| formula | symmetry | system | theory | remark | result |
|---|---|---|---|---|---|
| InGaZnO4 in the amorphous phase | - | O atom (bonded to 1 In, 1 Ga and 1 Zn at 1.79 to 2.16 Å), sample 5, generated by quenching, no defect introduced | r2SCAN with semicore states | such values missed their lab check; a learned potential made the glass | quadrupole coupling C_Q of ¹⁷O 4.94 MHz |
| CoSi2 | Fm-3m, No. 225 | free-standing (111) slab, 1.23 nm thick,, conduction along [1-21] at 300 K, slab of 12 atomic layers cleaved to leave Si 0.77 Å above the underlying Co plane on each face, ordered array of 8.2 O adatoms per nm² on the upper face | r²SCAN | not checked against measurements | ballistic conductance per width (Fermi level shifted by -0.2 eV) 10.2 G₀/nm; ballistic conductance per width (Fermi level shifted by -0.1 eV) 10.6 G₀/nm; ballistic conductance per width (Fermi level shifted by +0.1 eV) 10.4 G₀/nm; ballistic conductance per width (Fermi level shifted by +0.2 eV) 9.53 G₀/nm |